{"formula": "amorphous In-Ga-Zn oxide (In:Ga:Zn = 1:1:2)", "case": "O atom (bonded to 2 Ga and 1 Zn; 3.73 Å from the defect) at interstitial H (charge +1; as a hydroxyl; nearest metals Zn at 2.6 Å, In at 2.6 Å, In at 2.8 Å, Zn at 2.8 Å and Ga at 3.0 Å)", "xc": "r²SCAN", "remark": "such values missed their lab check; a learned potential made the glass", "quadrupole coupling C_Q of ¹⁷O [MHz]": 5.04, "field-gradient asymmetry η": 0.86}
{"formula": "amorphous multicomponent oxide with In, Ga and Zn cations in a mole ratio of 1:3:2", "case": "O atom (bonded to 3 Ga at 1.82 to 2.03 Å), melt-quench model no. 7, without defects", "xc": "LAK on r²SCAN geometries", "remark": "such values missed their lab check; a learned potential made the glass", "quadrupole coupling C_Q of ¹⁷O [MHz]": 5.16}
{"formula": "amorphous In-Zn oxide (In:Zn = 1:1)", "case": "O atom (bonded to 3 In and 1 Zn at 1.90 to 2.58 Å), defect-free, quenched sample 3", "xc": "r²SCAN with semicore states", "remark": "such values missed their lab check; a learned potential made the glass; the sign means little, as η is near 1", "quadrupole coupling C_Q of ¹⁷O [MHz]": 2.81}
{"formula": "amorphous multicomponent oxide with In, Ga and Zn cations in a mole ratio of 2:3:1", "case": "O atom (bonded to 3 Ga; 3.74 Å from the defect) at an O vacancy holding two H (charge 0; as two H on metals; the missing O was bonded to 2 In, 1 Ga and 1 Zn; nearest metals In at 1.8 Å, Ga at 2.1 Å, Zn at 2.4 Å, In at 2.4 Å and In at 3.4 Å)", "xc": "r²SCAN", "remark": "such values missed their lab check; a learned potential made the glass", "quadrupole coupling C_Q of ¹⁷O [MHz]": 5.40, "field-gradient asymmetry η": 0.10}